First-principles data

Na2Al2S3Te (#5) / LDA / mean electron effective mass 0.27 electron masses
Pb2CdS2Se (P-3m1) / PBEsol / mean electron effective mass 0.25 electron masses